Within ωB97M-V//r2SCAN+rVV10, SiHMe3 adsorbed on a free monolayer of h-BN (intact molecule, surface coverage 0.74 nm^-2) (remark: not checked against measurements) is found to have an E_ads (negative for stable adsorption) of -0.36 eV. Ir(CH2CHCH2)2(CH2CHCH) adsorbed on the Al/Ir-terminated IrAl(110) surface was studied in optB88-vdW//rev-vdW-DF2 (remark: the same calculation in rev-vdW-DF2 missed its lab check), where its formation energy with Ir(s), CH4(g) and H2(g) as reference states equals 8.13 eV.